Simulation summary

At the BLYP level, Li$_{2}$PtO$_{3}$ [C2/m, no. 12] (remark: doubtful: it includes the strain energy of another functional's geometry) shows a formation enthalpy of -1.46 eV/atom.
According to PET-OMat-S (machine-learned potential), ScAl$_{4}$P$_{5}$ [I$\bar{4}$, no. 82] has a formation enthalpy of -0.66 eV/atom.
At the MACE-MPA-0 (machine-learned potential) level, YPt$_{5}$ [F$\bar{4}$3m, no. 216] shows a formation enthalpy of -0.62 eV/atom.
At the r2SCAN+rVV10 level, BaSr$_{3}$O$_{4}$ [Cmmm, no. 65] (remark: doubtful: it includes the strain energy of another functional's geometry) shows a formation enthalpy of -3.00 eV/atom.
At the DFT-PBEsol level, Na$_{2}$TiSe$_{3}$ [Imm2, no. 44] shows a formation enthalpy of -0.99 eV/atom.
At the PET-OMat-S (machine-learned potential) level, ZnHfBi [P4/nmm, no. 129] shows a formation enthalpy of -0.14 eV/atom.
At the DFT-r2SCAN level, YGa$_{2}$Si$_{2}$ [P$\bar{3}$m1, no. 164] shows a formation enthalpy of -0.35 eV/atom.
According to DFT-r2SCAN, YCuP2 [I-4m2] has a formation enthalpy of -0.93 eV/atom.
At the MACE-MPA-0 (machine-learned potential) level, Sr$_{2}$AgCuO$_{4}$ [C2/m, no. 12] shows a formation enthalpy of -1.72 eV/atom.
According to optB88-vdW, In$_{4}$P$_{2}$BiSb [P3m1, no. 156] has a formation enthalpy of -0.04 eV/atom.
At the r2SCAN+SOC level, ζ′-Au$_{5}$Sn shows a formation enthalpy of 0.00 eV/atom. When Au5Sn (R32) is measured, the formation enthalpy is -34.8 kJ/mol (ζ′, hcp).
According to BLYP, Y$_{3}$CuO$_{6}$ [P$\bar{1}$, no. 2] (remark: doubtful: it includes the strain energy of another functional's geometry) has a formation enthalpy of -2.93 eV/atom.
At the DFT-HSE06 level, HgBe$_{3}$STe$_{3}$ [Amm2, no. 38] shows a formation enthalpy of -0.49 eV/atom.
At the PET-OMat-S (machine-learned potential) level, Al$_{3}$SnCu$_{2}$ [Fmm2, no. 42] shows a formation enthalpy of -0.04 eV/atom.
At the DFT (LDA) level, Sr3CaCu2 [P4/mmm] shows a formation enthalpy of 0.06 eV/atom.
At the SCAN level, KGeSb [P3m1] shows a formation enthalpy of -0.30 eV/atom.